DFT results

We ran PBE on neutral antisite Ga on the As sublattice in Ga₂Al₂N₃As (P3m1) (32-atom cell) and found that its DOS near EF (about ±0.4 eV) is 0.113 states/eV per atom.
We ran LDA on Pd₅PtGe₃ (Amm2) and found that its DOS near EF (about ±0.4 eV) is 0.227 states/eV per atom and its mixing energy relative to Pd₂Ge and Pt₂Ge in the P6̄2m structure is -2.673 meV/atom.
When a neutral missing Mn atom in VMn (Pm3̄m) (32-atom cell) is calculated with LDA (remark: doubtful: the average over energy may be far from the value at the Fermi level itself, and can even change the other way), the DOS near EF (about ±0.4 eV) is 0.553 states/eV per atom.
We ran LDA on Ti₂Zr₃N₅ (Immm) and found that its DOS near EF (about ±0.4 eV) is 0.367 states/eV per atom.